Computed values

crystal, case, theory, remark, result
"surface-fluorinated α-Al2O3(0001), 10.2 F nm⁻²", "top Al atom (originally bonded to 3 F and 3 O) carrying 3 acac (the surface has 3 F fewer), with surface reconstruction, 1.37 nm² surface cell", r²SCAN+rVV10, "a state may be metastable; crowded by its periodic images; the starting site has a lower form; the surface has many rebuilt forms, and lower ones may exist", atomic charge of Al from Bader analysis 2.61 e; total net charge on the ligands (Bader) -2.60 e; outward displacement of the Al atom -0.07 Å; shortest Al–surface bond length 1.86 Å; number of bonds still linking the Al atom to the surface 3
silicon substituted on the hafnium site at the 180° domain wall on (010) in ferroelectric Pca2_1 HfO2, "defect of charge 0 at (0, 0, 0) in paraelectric parent coordinates, one per 53 Å² of wall, tetragonal pattern unreversed, polar layers unshifted", r²SCAN+rVV10, not checked against measurements, absolute domain-to-domain energy difference of the defect 0.001 eV
aqueous oxidation of the Si-Si bond of Si(BH3⁻)(SiH3)(OH)-SiH3 (a cluster model of silicon with boron) by peracetic acid, "extra explicit H2O: 3, etchant: 1 mol/L, mechanism: one-step oxidation", ωB97M-V/C-PCM//B3LYP-D4, this method missed its lab check; the change with temperature is unreliable, base-10 logarithm of the per-bond Eyring rate in s⁻¹ at 80 °C and an etchant concentration of 1 mol L⁻¹ -4.7
vacuum-separated ZrO2 (010) slab containing 6 cation layers and constructed from the monoclinic structure (space group P21/c), 1 added O (peroxo) per side per 27 Å² cell, HSE06 on r²SCAN+rVV10 geometries, not checked against measurements; the k-mesh can miss a band edge, "electron affinity from the bulk CBM, averaged over both surfaces 3.63 eV"
OH-covered a-SiO2 with 4.1 OH nm⁻², "reaction O-H* + O-Si(nPr)Cl2* → (O)2Si(nPr)Cl* + HCl (later ligand exchange; following O-H* + Si(nPr)Cl3 → O-Si(nPr)Cl2* + HCl; the grafted Si is bonded to one O of the surface), A = 1.45 nm² per surface cell", HSE06-D3(BJ)//r²SCAN+rVV10, r2SCAN+rVV10 missed its lab check on barriers; a higher saddle may lie on the way; one patch of a glass that a learned potential made, Ea 1.47 eV; reverse activation barrier measured from the adsorbed final state 1.11 eV
β-Si3N4, "complex formed by a carbon-for-silicon substitution and the silicon vacancy, charge 0, spin 1, about C1 symmetry, nucleus: N with 1 N at 1.37 Å and 2 Si at 1.84 to 1.85 Å, 3.12 Å from the atom with the most spin", r²SCAN on HSE06 geometries, the ground state is unsure, e²Qq/h (¹⁴N) 3.81 MHz; integrated spin magnetization in the atom's Voronoi volume 0.457 electrons
gas-phase reaction SbCl2(OEt) → SbCl2 + OEt, -, a collision-limit estimate on CCSD(T)//PBE0-D3(BJ), not checked against measurements, "upper-bound log10 k(p→∞) at 200 °C, with k in s⁻¹ -14.8; upper-bound log10 k(p→∞) at 300 °C, with k in s⁻¹ -8.7; upper-bound log10 k(p→∞) at 400 °C, with k in s⁻¹ -4.5"
gas-phase dissociation SnMe3(OCH2CF3)⁻ → SnMe3⁻ + OCH2CF3, -, ωB97M-V//ωB97X-D3(BJ), not checked against measurements; the ion is at best metastable; a dipole-bound anion wouldn't show in this basis, energy of dissociation at 0 K 2.18 eV